First-principles data

tetragonal (P42/nmc) HfO2 co-doped with 3.12 at.% Sc and 3.12 at.% Ta (cation basis) (unstressed, disorder represented by a single Hf30ScTaO64 quasirandom cell) was studied in r²SCAN+rVV10, where its mean Bader charge of Sc equals 2.14 e, its mean Bader charge of Hf equals 2.74 e, its mean Bader charge of Ta equals 3.02 e and its mean Bader charge of O equals -1.36 e.